Simulation summary

| formula | symmetry | method | formation enthalpy [eV atom⁻¹] |
|---|---|---|---|
| TaMn4Os | F-43m, #216 | PBEsol | -0.2 |